Simulation summary

Formula, Symmetry, Case, Theory, Remark, Result
clean AlN(10-10), -, "F atom (in C4F3; bonded to C; F-C 1.34 Å; one of 2 alike) of reacted hexafluorobutadiene (split into 3 × F (on Al) and C4F3 (on Al and N)), coverage 1.08 × 10¹⁴ cm⁻²", r2SCAN on r2SCAN+rVV10 geometries, other products may be lower, "atoms-in-molecules (AIM) charge on F in the ground state -0.65 e; QTAIM charge of F in the presence of the core hole, including the hole's charge 0.06 e; ΔN_Bader of the adsorbate (core-hole state minus ground state, overestimates charge transfer) 0.34; range of initial-state F 1s core-level shifts among like atoms (max − min) 0.17 eV"
clean Ge(100)-p(2×2) with buckled dimers, -, "F atom (in F4W; bonded to W; F-W 1.84 Å; one of 2 alike) of the adsorbed product of the step WF5* → WF4* + F* (earlier: WF6 dissociates at its bond to F), coverage 0.78 × 10¹⁴ cm⁻²", r2SCAN on r2SCAN+rVV10 geometries, the product may have lower forms, atoms-in-molecules (AIM) charge on F in the ground state -0.57 e; range of initial-state F 1s core-level shifts among like atoms (max − min) 0.19 eV
"hydroxylated m-HfO2(-111) with 2.3 terminal OH, 2.3 bridging OH and 2.3 H2O per nm²", -, "F atom (in C5HF6O2; bonded to C; one of 6 alike) of reacted hexafluoroacetylacetone (enol) (split into C5HF6O2 (on Hf) and H (on O)), coverage 0.76 × 10¹⁴ cm⁻²", r2SCAN on r2SCAN+rVV10 geometries, other products may be lower, "atoms-in-molecules (AIM) charge on F in the ground state -0.67 e; QTAIM charge of F in the presence of the core hole, including the hole's charge 0.07 e; ΔN_Bader of the adsorbate (core-hole state minus ground state, overestimates charge transfer) 0.09; range of initial-state F 1s core-level shifts among like atoms (max − min) 0.30 eV"
TiB2, P6/mmm, "F at a vacancy trap on the Ti sublattice, fluorine with 1 B in its first coordination shell", r²SCAN, -, q_Bader(F) -0.84 e; V_Bader(F) 8.5 Å^3
"Ir(111), with a quarter layer of O in fcc hollows (2×2)", -, "F atom (bonded to C, and to Ir of the surface) of intact adsorbed CF3, coverage 0.98 per nm²", r2SCAN on r2SCAN+rVV10 geometries, a bond of the surface opens, "atoms-in-molecules (AIM) charge on F in the ground state -0.62 e; QTAIM charge of F in the presence of the core hole, including the hole's charge 0.03 e; ΔN_Bader of the adsorbate (core-hole state minus ground state, overestimates charge transfer) 0.37"
additional F atom in a-W36Si14N50, -, "in one cell, at the most stable site, with nearby atoms Si 1.64, W 2.22, N 2.58 Å away", r²SCAN, "a most stable site has a host atom moved to another place, and a lower one may have been missed; a learned potential made the glass", partial charge on fluorine from Bader analysis -0.86 e; F partial volume (approx.) 9.1 Å^3; greatest distance moved by a host atom (one of the nitrogen atoms) 2.05 Å
bare β-Si3N4(0001), -, "F atom (in BF2; bonded to B, and to Si of the surface) of reacted BF3 (split into BF2 (on N and Si) and F (on Si)), coverage 0.67 per nm²", r2SCAN on r2SCAN+rVV10 geometries, "the surface is metastable, as it has a lower form; other products may be lower", "atoms-in-molecules (AIM) charge on F in the ground state -0.88 e; QTAIM charge of F in the presence of the core hole, including the hole's charge -0.09 e; ΔN_Bader of the adsorbate (core-hole state minus ground state, overestimates charge transfer) 0.24"
monoclinic ZrO2, -, "hafnium–fluorine complex (Hf_Zr–F_i), charge -1, atom: F with 3 Zr at 2.18 to 2.44 Å and 6 O at 2.28 to 2.63 Å, part of the defect", r²SCAN, -, QTAIM atomic charge of F in the ground state -0.80 e
Si(100)-(2×1):Cl with Cl–Si–Si–Cl dimers, -, "F atom (in F5Ta; bonded to Ta, and to Si of the surface) of reacted TaF5 (turned into ClF5Ta (with Cl from the slab, on Si)), coverage 0.85 × 10¹⁴ cm⁻²", r2SCAN on r2SCAN+rVV10 geometries, other products may be lower, "atoms-in-molecules (AIM) charge on F in the ground state -0.87 e; QTAIM charge of F in the presence of the core hole, including the hole's charge -0.10 e; ΔN_Bader of the adsorbate (core-hole state minus ground state, overestimates charge transfer) 0.21"
uncovered (111) face of palladium, -, "F atom (bonded to 3 Pd of the surface; one of 2 alike) of reacted ClF3 (split into Cl (on Pd) and 3 × F (on Pd)), coverage 0.95 × 10¹⁴ cm⁻²", r2SCAN on r2SCAN+rVV10 geometries, other products may be lower, "atoms-in-molecules (AIM) charge on F in the ground state -0.62 e; QTAIM charge of F in the presence of the core hole, including the hole's charge -0.04 e; ΔN_Bader of the adsorbate (core-hole state minus ground state, overestimates charge transfer) 0.47; range of initial-state F 1s core-level shifts among like atoms (max − min) 0.18 eV"
amorphous SiO2 terminated with 2.1 OSiMe3 and 2.1 OH per nm², -, "F atom (bonded to Mo; one of 6 alike) of intact adsorbed MoF6, coverage 0.69 × 10¹⁴ cm⁻²", r2SCAN on r2SCAN+rVV10 geometries, "one small patch, and a learned potential made the glass; the surface is metastable, as it has a lower form; at best metastable, as a reacted form is lower", atoms-in-molecules (AIM) charge on F in the ground state -0.55 e; range of initial-state F 1s core-level shifts among like atoms (max − min) 0.19 eV
Zr, P63/mmc, "F bound to a monovacancy, fluorine with 5 Zr in its first coordination shell", r²SCAN, -, q_Bader(F) -0.89 e; V_Bader(F) 10.9 Å^3